Computed values

gaseous Fe(CO)4(NCMe)⁺, doublet, cation of: (acetonitrile)tetracarbonyliron by ωB97X-D3(BJ) -> maximum Hirshfeld spin on an individual carbonyl ligand 0.02, Hirshfeld spin population on the acetonitrile ligand 0.02
gaseous W(CO)5(CNMe)⁺, doublet, cation of: pentacarbonyl(methyl isocyanide)tungsten by ωB97X-D3(BJ) -> maximum Hirshfeld spin on an individual carbonyl ligand 0.11, Hirshfeld spin population on the methyl isocyanide ligand 0.07
gaseous Fe(CO)4(OH2)⁺, doublet, cation of: aquatetracarbonyliron by ωB97X-D3(BJ) -> maximum Hirshfeld spin on an individual carbonyl ligand 0.02, Hirshfeld spin population on the aqua ligand 0.02
gaseous Mo(CO)3(PMe3)⁻, doublet, anion of: tricarbonyl(trimethylphosphine)molybdenum by ωB97X-D3(BJ) -> maximum Hirshfeld spin on an individual carbonyl ligand 0.22, trimethylphosphine ligand spin population (Hirshfeld analysis) 0.17
gaseous Mo(CO)5(N2)⁺, doublet, cation of: pentacarbonyl(dinitrogen)molybdenum by ωB97X-D3(BJ) -> maximum Hirshfeld spin on an individual carbonyl ligand 0.10, Hirshfeld spin population on the dinitrogen ligand 0.05
gaseous W(CO)5(OH2)⁺, doublet, cation of: aquapentacarbonyltungsten by ωB97X-D3(BJ) -> maximum Hirshfeld spin on an individual carbonyl ligand 0.15, Hirshfeld spin population on the aqua ligand 0.04
gaseous Mo(CO)4(OH2)⁺, doublet, cation of: aquatetracarbonylmolybdenum by ωB97X-D3(BJ) -> maximum Hirshfeld spin on an individual carbonyl ligand 0.15, Hirshfeld spin population on the aqua ligand 0.02